Simulation summary

Crystal; Symmetry; System; Method; Remark; Result
MgCd2HgS4; P3m1; -; r²SCAN; -; volume 24.9 Å³/atom
Rb₂PdO₂; #36; -; LDA; -; calculated band gap 1.10 eV
TaNb₂Mo₅; #139; -; HISS; -; calculated band gap 0.00 eV
Rb₂SO₂F₄; #139; -; r²SCAN; -; calculated band gap 5.02 eV
Zr3S5Se; Cm; on the lattice of Sn3S5Se; rVV10; without LO-TO splitting; highest zone-center phonon frequency 310 cm-1
YScO₂; #166; -; r2SCAN+D3(BJ); -; calculated band gap 0.00 eV
α-ZnP₂; #96; uniaxial [001] strain of -2.25%, laterally clamped; r²SCAN; -; "mean distance to the nearest neighbour 2.216 Å; shortest distance from Zn to its first shell of neighbours 2.319 Å; longest distance from Zn to its first shell of neighbours 2.374 Å"
BaBi2O4; C2/m; -1.2% biaxial strain in the (100) plane; LDA; -; calculated smallest direct gap 2.279 eV